{"compound": "In3Te", "space_group": "Pnma", "system": "(001) surface, 6.5 Å film", "method": "LDA", "vacuum work function [eV]": 4.2}
{"compound": "InAu4Sc5", "space_group": "P4/mmm", "system": "(101) slab, film 13.2 angstroms in thickness", "method": "HSE06", "vacuum work function [eV]": 3.7}
{"compound": "Cr2ScTe4", "space_group": "C2/m", "system": "(001) slab, film 18.4 angstroms in thickness", "method": "LDA", "vacuum work function [eV]": 5.1}
{"compound": "PdAg3", "space_group": "Pmmn", "system": "(100) surface, 7.0 Å film", "method": "TASK", "remark": "doubtful", "vacuum work function [eV]": 4.0}
{"compound": "BiGa4In", "space_group": "P6/mmm", "system": "(11-20) slab, film 11.8 angstroms in thickness", "method": "HSE06", "vacuum work function [eV]": 4.2}
{"compound": "RhFe2Zr3", "system": "(110)-oriented film, ~9 Å thick ({110} of the parent cubic lattice)", "method": "HSE06", "remark": "doubtful", "vacuum work function [eV]": 4.0}
{"compound": "Al2CuCo3", "space_group": "P4mm", "system": "(110) slab, film 7.9 angstroms in thickness", "method": "PBEsol", "vacuum work function [eV]": 4.8}
{"compound": "Np", "space_group": "P4/nmm", "system": "(100) slab, film 9.1 angstroms in thickness", "method": "r²SCAN+SOC", "vacuum work function [eV]": 3.6}
{"compound": "In2NiPt3La2", "space_group": "P3m1", "system": "(11-20) slab, film 4.6 angstroms in thickness", "method": "PBEsol", "vacuum work function [eV]": 3.4}
{"compound": "Pd8In", "system": "(110) film, about 12 Å thick ({100} on the underlying cubic axes), with Pt for the outermost Pd", "method": "HSE06", "vacuum work function [eV]": 5.7}
{"compound": "W4TaS8Se2", "space_group": "Cm", "system": "two-dimensional crystal, N = 2 layers", "method": "r²SCAN+D3(BJ)-ATM", "vacuum work function [eV]": 5.7}
{"compound": "Ni5Pd7", "space_group": "C2/m", "system": "(100) slab, film 10.9 angstroms in thickness", "method": "SOGGA", "vacuum work function [eV]": 5.0}
{"compound": "Pt4Rh3Cr2", "space_group": "C2/m", "system": "(001) slab, film 15.3 angstroms in thickness", "method": "LDA", "remark": "not the ground state", "vacuum work function [eV]": 4.8}
{"compound": "In2ZnPdPt2Hf3", "space_group": "Amm2", "system": "(010) slab, film 6.4 angstroms in thickness", "method": "r²SCAN+SOC", "vacuum work function [eV]": 4.3}
{"compound": "Zn4Sc5La", "space_group": "P4/mmm", "system": "(110) slab, film 7.0 angstroms in thickness", "method": "r2SCAN", "vacuum work function [eV]": 3.6}
{"compound": "TaRh3", "system": "(0001) film, about 11 Å thick, with Ni for the outermost Rh", "method": "HSE12s", "vacuum work function [eV]": 4.6}